* trigonal Hf2S (space group #164), W replacing Hf (W_Hf), 1-in-18 replacement: r2SCAN+SOC near-Fermi-level density of states (DOS, window half-width ≈ 0.4 eV) 0.388 states/eV per atom
* tetragonal Rh14FeV (space group #123): BEEF-vdW near-Fermi-level density of states (DOS, window half-width ≈ 0.4 eV) 1.209 states/eV per atom, electron spin polarization in an energy window around E_F 3.46 %, highest spin moment of any atom 2.888 μ_B
* monoclinic ReTa3S6Se2 (space group #8), P replacing Se (P_Se), 1-in-4 replacement: r2SCAN+D3(BJ)-ATM near-Fermi-level density of states (DOS, window half-width ≈ 0.4 eV) 0.316 states/eV per atom
* gamma-AlTi, Cr replacing Ti (Cr_Ti), 1-in-16 replacement: HSE06 near-Fermi-level density of states (DOS, window half-width ≈ 0.4 eV) 0.559 states/eV per atom
* LaFeAl11 (space group P-1), neutral La interstitial, 26-atom cell: r2SCAN+SOC near-Fermi-level density of states (DOS, window half-width ≈ 0.4 eV) 0.480 states/eV per atom
* trigonal WTiCN (space group #143): r2SCAN+D3(BJ)-ATM+SOC near-Fermi-level density of states (DOS, window half-width ≈ 0.4 eV) 0.332 states/eV per atom
* Td-WTe2: r2SCAN+rVV10 near-Fermi-level density of states (DOS, window half-width ≈ 0.4 eV) 0.222 states/eV per atom
* monoclinic ZnRu6Ti5 (space group #12), Hf replacing Ti (Hf_Ti) (site 2 of 3), 1-in-10 replacement: optB88-vdW near-Fermi-level density of states (DOS, window half-width ≈ 0.4 eV) 0.479 states/eV per atom
* CaLa2Cu2Al7 (space group C2/m): HSE06 near-Fermi-level density of states (DOS, window half-width ≈ 0.4 eV) 0.346 states/eV per atom
* monoclinic Al3Nb2Hf4C3 (space group #15), neutral antisite C on the Al sublattice (C_Al) (site 1 of 2), 24-site supercell: r2SCAN near-Fermi-level density of states (DOS, window half-width ≈ 0.4 eV) 0.342 states/eV per atom
* cubic GaCoRuZr (space group #216): rMS-RPBEl near-Fermi-level density of states (DOS, window half-width ≈ 0.4 eV) 0.217 states/eV per atom
* trigonal NbHf2S3Te3 (space group #156), Ta replacing Nb (Ta_Nb), 1-in-4 replacement: r2SCAN+SOC near-Fermi-level density of states (DOS, window half-width ≈ 0.4 eV) 0.397 states/eV per atom
* trigonal Mo9Nb3S6As2Se16 (space group #157), closely spaced impurity pair: HISS near-Fermi-level density of states (DOS, window half-width ≈ 0.4 eV) 0.295 states/eV per atom
* monoclinic SnCd2Ag2Au4 (space group #12): LDA near-Fermi-level density of states (DOS, window half-width ≈ 0.4 eV) 0.305 states/eV per atom
* rhombohedral AgCu2Sn3 (space group #167): r2SCAN near-Fermi-level density of states (DOS, window half-width ≈ 0.4 eV) 0.335 states/eV per atom, enthalpy of mixing ΔH_mix from the P63/mmc end members SnCu and SnAg 27.53 meV atom⁻¹
* monoclinic Sn2Au5Co (space group #6): HSE06 near-Fermi-level density of states (DOS, window half-width ≈ 0.4 eV) 0.277 states/eV per atom, electron spin polarization in an energy window around E_F -1.78 %, highest spin moment of any atom 1.934 μ_B
* Sr2Pd3AuSnGe3 (space group Cm): SG4 near-Fermi-level density of states (DOS, window half-width ≈ 0.4 eV) 0.484 states/eV per atom
* monoclinic TaSc2BC (space group #5): PBEsol near-Fermi-level density of states (DOS, window half-width ≈ 0.4 eV) 0.553 states/eV per atom, VRH shear modulus G 84.31 GPa, VRH-averaged elastic modulus E 206.9 GPa, highest Γ-point phonon frequency of the simulation cell 675.5 1/cm, enthalpy of mixing ΔH_mix from the C2/c end members Sc2TaC2 and Sc2TaB2 -5.941 meV atom⁻¹, polycrystalline Poisson's ratio ν (Hill average) 0.227
* Ta2NbWS8 (space group Pmm2), neutral W-on-Ta antisite (site 2 of 2), 24-atom cell: MS-B86bl near-Fermi-level density of states (DOS, window half-width ≈ 0.4 eV) 0.487 states/eV per atom
* monoclinic AgAu3CaSr (space group #5): vdW-DF near-Fermi-level density of states (DOS, window half-width ≈ 0.4 eV) 0.345 states/eV per atom
* monoclinic Nb2TiSnS8 (space group #5), Li replacing Sn (Li_Sn), 1-in-4 replacement: r2SCAN+D3(BJ) near-Fermi-level density of states (DOS, window half-width ≈ 0.4 eV) 0.301 states/eV per atom
* orthorhombic Cu5Pt3 (space group #65): r2SCAN near-Fermi-level density of states (DOS, window half-width ≈ 0.4 eV) 0.647 states/eV per atom
* tetragonal Ir5Mg2B2Ge (space group #127): rev-vdW-DF2 near-Fermi-level density of states (DOS, window half-width ≈ 0.4 eV) 0.167 states/eV per atom
* Pt9Cu2Ga (space group P4/mmm), neutral Cu vacancy, 48-atom cell: PBEsol near-Fermi-level density of states (DOS, window half-width ≈ 0.4 eV) 0.812 states/eV per atom
* tetragonal ZnMg5 (space group #123), neutral vacant Mg site (Va_Mg) (site 2 of 3), 54-site supercell: HSE12s near-Fermi-level density of states (DOS, window half-width ≈ 0.4 eV) 0.372 states/eV per atom
* rhombohedral ZnAgMgSr (space group #160), neutral antisite Mg on the Ag sublattice (Mg_Ag), 32-site supercell: r2SCAN near-Fermi-level density of states (DOS, window half-width ≈ 0.4 eV) 0.538 states/eV per atom
* hexagonal SnTi4SiN2 (space group #187), C replacing N (C_N), 1-in-8 replacement: HSE06 near-Fermi-level density of states (DOS, window half-width ≈ 0.4 eV) 0.418 states/eV per atom
* LaYPS (space group R3m), neutral Y vacancy, 52-atom cell: r2SCAN near-Fermi-level density of states (DOS, window half-width ≈ 0.4 eV) 0.300 states/eV per atom
* monoclinic Sc3SeS2 (space group #12): PBEsol near-Fermi-level density of states (DOS, window half-width ≈ 0.4 eV) 0.538 states/eV per atom
* orthorhombic Mo2C, Si replacing C (Si_C), x_Si = 25%: WC near-Fermi-level density of states (DOS, window half-width ≈ 0.4 eV) 0.638 states/eV per atom
* tetragonal AuZr4As (space group #124), Ti replacing Zr (Ti_Zr), 1-in-16 replacement: r2SCAN+D3(BJ) near-Fermi-level density of states (DOS, window half-width ≈ 0.4 eV) 0.733 states/eV per atom
* Zr2PdZn2 (space group P4/mbm), neutral H interstitial, 30-atom cell: r2SCAN+SOC near-Fermi-level density of states (DOS, window half-width ≈ 0.4 eV) 0.670 states/eV per atom